formula  space group  system  functional  remark  result
single Ga-for-Co substitution 3.8 Å under the terminating Si plane of CoSi2(111)  -  -  rev-vdW-DF2  -  Ga z-coordinate relative to the top atoms of the clean slab (positive towards vacuum) -3.64 Å; Ga offset from the lattice site 0.14 Å; closest gallium–silicon contact distance 2.49 Å; Bader charge on Ga -0.41 e; maximum host-atom displacement 0.36 Å
the gas-phase reaction Ga(iBu)3 → Ga(iBu)2 + iBu  -  -  a collision-limit estimate on PBE0-D3(BJ)  not checked against measurements  log10 of the upper-bound first-order rate constant (s⁻¹) in the high-pressure limit at 200 °C -10.5; log10 of the upper-bound first-order rate constant (s⁻¹) in the high-pressure limit at 300 °C -4.8; log10 of the upper-bound first-order rate constant (s⁻¹) in the high-pressure limit at 400 °C -0.9
Ni in the Σ5 (001) twist grain boundary of FCC Rh  -  1 solute atom per 0.72 nm²  RPBE  the same calculation in r2SCAN missed its lab check  minimum segregation energy over all sites, relative to a substitutional site in bulk Rh (negative if bound) -0.15 eV
strontium–rhenium neutral-atom pair in isolation  -  lowest electronic state found, unrestricted calculation  scalar-relativistic ωB97M-V  unlike r2SCAN's  net number of unpaired electrons at 1.8 Å 3; net number of unpaired electrons at 2.6 Å 5
SiMeCl3 adsorbed on TiN(111), with a full layer of NH in the places of the next N  -  molecular adsorbate, areal density 1.08 nm⁻²  vdW-DF2  not checked against measurements; an idealized termination  ΔE_ads (negative means binding) -0.42 eV
an extra Li atom in amorphous Sc2O3  -  charge +1, Fermi level at mid-gap, mean over cells' lowest sites  DD-PBE0 on r2SCAN geometries  not checked against measurements; a learned potential made the glass  insertion energy relative to an isolated Li atom -3.56 eV
short-circuited W(110)/Hf0.5Zr0.5O2(001)/W(110) capacitor with a polar Pca2_1 film  -  8 cation planes thick, ordered alloy, bcc W strained to fit the film, abrupt single-domain model, polarization counted from cubic fluorite, with W in place of all the outermost cations and 1 O added for each outermost cation at its top interface, polarized toward the top interface, at the interface that the polarization points toward  r2SCAN+rVV10  not checked against measurements  density of atomic contacts across the interface between film-side O and electrode-side W 24.0 per nm²; shortest O(film)–W(electrode) distance 1.98 Å; average length of interfacial contacts between O atoms of the film and W atoms of the electrode 2.17 Å; surface density of atomic contacts between the film's tungsten and the electrode's tungsten 29.0 per nm²; shortest W(film)–W(electrode) distance 2.72 Å; mean interatomic distance for film–electrode W···W contacts 3.36 Å
aluminum–calcium neutral-atom pair in isolation  -  lowest-energy electronic state found  scalar-relativistic r2SCAN  -  excitation energy from the lowest to the next electron configuration found at 2.6 Å 0.29 eV
gas-phase ion-pair formation e⁻ + GaH2(NEt2) → GaH2⁻ + NEt2⁺ (rearranged) + e⁻  -  -  r2SCAN-D4//ωB97X-D3(BJ)  not checked against measurements  Eth (thermochemical, 0 K) 7.32 eV
rhodium aluminide  Pm-3m, cubic  free-standing 0.57 nm diameter [111] nanowire, modeled as a periodic Al5Rh5 cell of 10 atoms  DFT-r2SCAN  -  mean change in bond length after relaxation, relative to the as-cut structure -3.0 %; maximum wire width measured from nucleus to nucleus 4.6 Å
interstitial H in amorphous InGaZnO4 (cooled at 3 K/ps)  -  168-atom sample no. 6  DFT-r2SCAN  a learned potential made the glass; the activation energy is too high, to judge by measurements  long-range Em from the lowest-energy site in the +1 charge state 1.55 eV
SiMe3Cl adsorbed on bare bixbyite In2O3(111)  -  molecular adsorbate, areal density 0.56 nm⁻²  r2SCAN+rVV10  at best metastable, as a reacted form is lower in r2SCAN+rVV10  Bader charge on the adsorbate (net, positive for electron loss) 0.04 e; vacuum-level change caused by the adsorbate -0.63 eV